1. D022 TaNi3 in No. 139: DFT-LDA density of states within about 0.2 eV of the Fermi level 0.356 states/eV per atom, mean Fermi velocity 4.573 10⁵ m/s
2. Lu2Mn3NiGa4 in No. 21: r2SCAN meta-GGA (remark: not the ground state) density of states within about 0.2 eV of the Fermi level 0.562 states/eV per atom, spin polarisation near the Fermi level 7.68 %, largest spin moment on one atom 3.822 μB
3. CoZnSn2O6 in R3: BEEF-vdW density of states within about 0.2 eV of the Fermi level 0.203 states/eV per atom, spin polarisation near the Fermi level -98.94 %, largest spin moment on one atom 2.617 μB
4. Mg2RhAl3 in No. 166: M06-SX density of states within about 0.2 eV of the Fermi level 0.189 states/eV per atom
5. BAl3P3Sb in P3m1: r2SCAN meta-GGA density of states within about 0.2 eV of the Fermi level 0.132 states/eV per atom
6. RhSn2 in No. 225, -2% equibiaxial strain in (001): rev-vdW-DF2 density of states within about 0.2 eV of the Fermi level 0.424 states/eV per atom, mean Fermi velocity 7.620 10⁵ m/s, energy relative to the unstrained cell 8.080 meV/atom, mean in-plane stress, positive in tension -2.813 GPa
7. eta-Ti3N2, pressurized to 15 GPa: DFT (PBEsol) density of states within about 0.2 eV of the Fermi level 0.479 states/eV per atom
8. IrGe in No. 129, lattice parameters set to NiGe values: r2SCAN+rVV10 density of states within about 0.2 eV of the Fermi level 0.665 states/eV per atom, mean Fermi velocity 4.726 10⁵ m/s